First-principles data

When a surface Ti atom (bonded to 5 O, and to S of the adsorbate; 0.8 Å below the adsorbate-free surface's top heavy atom) beside intact adsorbed BuSH on clean anatase-TiO2(101) slab (surface coverage 0.86 nm⁻²) is calculated with PBEsol ΔSCF on r2SCAN+rVV10 geometries (remark: its lab check passed, but had no case like this; its calibration, in a metal, may not carry over; less sure for a transition metal in a compound), the Ti 2p3/2 core ionization energy (relative to the vacuum level of the surface with no adsorbate, calibrated using one experimental peak) is 462.84 eV.
We ran PBEsol ΔSCF on r2SCAN+rVV10 geometries on a surface Ti atom (bonded to 5 N, and to Ga of the adsorbate; 0.1 Å below the adsorbate-free surface's top heavy atom) beside the adsorbed product of the step GaEt3 → GaEt2* + Et* on bare TiN(100) (coverage 0.86 per nm²) (remark: its lab check passed, but had no case like this; its calibration, in a metal, may not carry over; the product may have lower forms) and found that its Ti 2p3/2 core-level binding energy (CLBE, Fermi-level reference, aligned to one measured peak) is 454.58 eV.